DFT results

## freestanding (110)-oriented ZrO₂ thin film 8 cation layers thick, cut from the ferroelectric orthorhombic Pca2_1 phase, polar along c, each face carrying 3 NH in place of 3 O per 37 Å²
one-shot HSE06 on r2SCAN+rVV10 orbitals and geometries results
remark: this method missed its lab check; sensitive to the arrangement of H; the k-mesh can miss a band edge
ionisation energy I from bulk Ev at the face with higher E_vac: 6.80 eV
depth of the bulk valence band maximum below the lower of the two surface vacuum levels: 6.34 eV

## substrate-free ultrathin HfO₂ film (polar orthorhombic Pmn21 parent phase, (011) orientation, 2 cation layers), orientation given for a 3.4 × 5.1 × 3.8 Å bulk cell, uncapped, face labels follow the film's initial, as-cut polarization
HSE06 on r2SCAN+rVV10 geometries results
remark: not checked against measurements; the film left that phase as it relaxed, and what it became depends on the search; the k-mesh can miss a band edge
ionization energy (IE) of the surface toward which the polarization points: 7.48 eV
ionization potential of the negatively polarized surface: 7.48 eV
electron affinity (positive polarization face): 2.03 eV
E_vac − E_CBM at the negative polar face: 2.03 eV
calculated electronic band gap (counting any surface states): 5.45 eV